Computed values

formula; space group; method; spectral reflectance R(λ) at 450 nm [%]; spectral reflectance R(λ) at 550 nm [%]; spectral reflectance R(λ) at 633 nm [%]; spectral reflectance R(λ) at 650 nm [%]
Al2ZrHf; #123; DFT (r2SCAN); 47; 48; 49; 50
Cu5Sc6Si; #65; DFT (r2SCAN); 36; 40; 46; 46
Cu4Pd; #84; DFT (r2SCAN); 58; 63; 68; 68
Ga4In2Zn3; #69; DFT (r2SCAN); 89; 89; 88; 88
CaPdBi2; Cmcm; r2SCAN+rVV10; 49; 48; 54; 56
Ag4Au2In; C2/m; DFT (r2SCAN); 64; 76; 76; 76
V3SiC; #62; DFT (r2SCAN); 50; 54; 56; 56
In3Pt2MgBa2; #8; DFT (r2SCAN); 49; 47; 50; 51
Zr4C2S; #166; DFT (r2SCAN); 37; 37; 46; 48
Ni2Ge; P63/mmc; DFT (r2SCAN); 37; 47; 50; 50
Y3RhAg; C2/m; DFT (r2SCAN); 44; 48; 53; 55
Pd3La2Ge5; #72; DFT (r2SCAN); 49; 50; 54; 54
ZnCuCa; #51; DFT (r2SCAN); 64; 66; 66; 69
CuRhCa2; #11; DFT (r2SCAN); 46; 49; 51; 52
ZnTiSc2C; #123; DFT (r2SCAN); 50; 46; 45; 46
La4Sb2PN2; #12; r2SCAN+rVV10; 31; 28; 25; 25
Al2RhCo; #123; DFT (r2SCAN); 45; 46; 50; 50
SnIn2Pd3La3; #38; DFT (r2SCAN); 47; 52; 51; 51
EuCu6P2; P4/mmm; DFT (r2SCAN); 38; 49; 51; 52
CuY2N; #63; DFT (r2SCAN); 41; 36; 37; 38
Sc2C; #227; DFT (r2SCAN); 23; 48; 51; 50
Ti2PdAl3; P63/mmc; DFT (r2SCAN); 43; 54; 57; 56
In3Ti10Sb3; #189; DFT (r2SCAN); 42; 49; 56; 56
SnGa2Au8; #12; DFT (r2SCAN); 67; 75; 77; 77